Calculated properties

formula	symmetry	case	functional	result
Au4FeSc	P4/mmm, tetragonal	-	PBEsol+SOC	electronic density of states near the Fermi level (within about 0.4 eV) 0.662 states/eV per atom; maximum local spin moment 3.077 μB; maximum magnitude of the site-projected orbital moment 0.020 μB
SnLa4Se3	I4/mmm, tetragonal	uniaxial ε_[100] = +1.6%, ε⊥ = 0	HISS	calculated band gap Eg 0.00 eV